We ran PBEsol+D3(BJ) on ordered Cd₀.₆Hg₀.₄Se₀.₂Te₀.₈ (100) in Imm2 (6.8 Å film) and found that its conduction band minimum below the vacuum level is 3.86 eV.

We ran hybrid DFT (HSE06) on KZnP (11-20) in P6₃/mmc (6.1 Å film) and found that its conduction band minimum below the vacuum level is 2.58 eV.

We ran AM05+U on AgAu₂VSe₄ in P-42m and found that its average volume per atom is 27.3 Å³/atom.

When AuCu₃Sn₂Bi₂ in P3m1 is calculated with optB88-vdW, the density of states within about 0.4 eV of the Fermi energy is 0.412 states/eV per atom.

When Be₂CuGaSe₄ in I-42m is calculated with DFT (LDA), the me* is 0.15 m_e.

When the point defect P_As (site 4 of 7) in Ga₄Al₃As₇ in Imm2 (1 in 14) is calculated with GW (G0W0 from PBEsol), the calculated width of the largest electronic gap close to EF is 1.742 eV and the calculated gap between the highest occupied and lowest unoccupied levels is 1.742 eV.

We ran r2SCAN-L on the point defect Hf_Ti (site 1 of 3) in Ti₅Rh₃ in P4/mmm (1 in 20) (remark: doubtful: it includes the strain energy of another functional's geometry) and found that its energy of substitution is -0.04 eV.

When the neutral point defect V_As (site 2 of 2) in Ca₃Sc₂HfAs₆ in C2/m (36-atom cell, from the pure elements) is calculated with PET-MAD-S 1.6 (machine-learned potential), the E_form is 0.82 eV.

We ran DFT (LDA) on the neutral point defect Pᵢ in Ga₆NP₅ in C222 (24-atom cell) and found that its calculated gap between the highest occupied and lowest unoccupied levels is 0.000 eV.

We ran DFT (PBEsol) on a (100) surface slab of RuIr₂Co (about 8 Å thick ({110} on the underlying tetragonal axes), with Ni for the outermost Ru) (remark: doubtful) and found that its density of states within about 0.2 eV of the Fermi energy is 1.445 states/eV per atom, its spin polarization P close to the Fermi level is -8.59 % and its largest on-site spin moment is 1.508 μ_B.

We ran hybrid DFT (HSE06) on the point defect Sn_Zr in zirconium monosulfide in I4₁md (1 in 18) (remark: doubtful: it includes the strain energy of another functional's geometry) and found that its energy of substitution is 4.41 eV.

When the point defect P_O (2-fold site) in NaBiHf₂O₆ in R3 (1 in 18) is calculated with HLE16 (remark: doubtful: differences from other cells or methods may come from unequal k-meshes, smearings or other settings), the largest on-site spin moment is 0.477 μ_B.

We ran r2SCAN+rVV10 on Cr₂Mn in P-3m1 and found that its density of states within about 0.2 eV of the Fermi energy is 1.202 states/eV per atom and its Fermi-surface average of vF is 3.459 10⁵ m/s.

When the point defect Ga_Hg in Cu₂HgSiS₄ in Pmn2₁ (1 in 4) is calculated with BLYP (remark: doubtful: it includes the strain energy of another functional's geometry), the energy of substitution is -0.10 eV.

When WReS₃Se in Cm is calculated with r2SCAN+D3(BJ), the average spacing between neighboring layers is 6.293 Å.

When the point defect Al_Zn (site 3 of 6) in ordered Mg₀.₂₅Zn₀.₇₅S₀.₆₂₅Se₀.₃₇₅ in P3m1 (1 in 18) is calculated with hybrid DFT (HSE06) (remark: doubtful: the k-mesh, or the interpolation on it, may be too coarse), the calculated width of the largest electronic gap close to EF is 2.315 eV.

When Au₄Al₃ in Fmmm is calculated with EAM (force field) (remark: doubtful: it relaxed to a cell whose proportions differ from the given one's by over 8%), the average volume per atom is 17.5 Å³/atom.

We ran r2SCAN+D3(BJ) on the point defect Zr_W (site 2 of 2) in W₂TiMoSe₈ in Cm (1 in 4) (remark: doubtful: the cell may not be fully relaxed) and found that its density of states within about 0.4 eV of the Fermi energy is 0.525 states/eV per atom.

We ran DFT (PBEsol) on NaLiPb₂S₃ in Cm (remark: doubtful) and found that its average high-frequency dielectric constant is 7.410 and its orientationally averaged refractive index in the long-wavelength limit is 2.722.

When Ta2Ni5 in Ibam is calculated with MS0 (remark: doubtful: it includes the strain energy of another functional's geometry), the ΔEf is -0.24 eV atom⁻¹.

We ran DFT (LDA) on the neutral point defect V_Sn (next to 3 Ge and 1 Sn) in Sn₃GeSi₈ in P3m1 (48-atom cell) (remark: doubtful) and found that its net spin magnetic moment per cell is 0.224 μ_B and its largest on-site spin moment is 0.032 μ_B.

When the neutral point defect V_Se in CsHSe in R3m (36-atom cell, from the pure elements) is calculated with DFT (r2SCAN), the E_form is 2.35 eV.

We ran DFT (LDA) on a sheet of CrSeBr in P3m1 (3 layers) (remark: doubtful) and found that its ionization potential is 4.72 eV.

When KLi₂F₃ (100) in I4/mmm (9.4 Å film) is calculated with r2SCAN+D3(BJ), the ionization potential is 7.53 eV.

When the neutral point defect V_Ni (15-fold site) in dinickel boride in Pnma (24-atom cell, Ni-rich) is calculated with DFT (LDA) (remark: doubtful: it includes the strain energy of another functional's geometry), the E_form is 2.03 eV.

We ran MACE-MPA-0+D3(BJ) (machine-learned potential) on the neutral point defect Alᵢ in Al₆As₅Sb in C222 (24-atom cell, from the pure elements) and found that its E_form is 1.69 eV.

When the neutral point defect Ag_La (17-fold site) in La₃Ag₅Zn₆ in C2/m (28-atom cell) is calculated with DFT (LDA), the density of states within about 0.4 eV of the Fermi energy is 0.525 states/eV per atom.

We ran hybrid DFT (HSE06) on SrCa2Zn2 in I4/mmm and found that its calculated bandgap is 0.00 eV.

When Rb2TeBr4I2 in I4/m is calculated with hybrid DFT (HSE06) (remark: doubtful), the c lattice constant is 11.61 Å.

We ran MACE-MPA-0 (machine-learned potential) on the point defect Sb_Pt in PtTe in P6₃/mmc (1 in 16) and found that its energy of substitution is 1.14 eV.

When Mg₂Pd₃Zn in P4/mmm is calculated with hybrid DFT (HSE06), the density of states within about 0.2 eV of the Fermi energy is 0.210 states/eV per atom.

When the point defect Ba_Cs in CsYbCl₃ in R-3m (1 in 7) is calculated with r2SCAN+D4, the energy of substitution is 1.95 eV.